Simulation summary

1. Co1 Cu2 Ir1 Ni2 (C2/m, #12): rMS-RPBEl (remark: doubtful: it includes the strain energy of another functional's geometry) formation energy 0.08 eV per atom
2. O4 Pb2 V1 (I4/mmm, #139), on the lattice of Ba2VO4: PBEsol density of states within about 0.2 eV of the Fermi level 0.443 states/eV per atom, spin polarisation near the Fermi level 86.86 %, largest spin moment on one atom 0.739 μB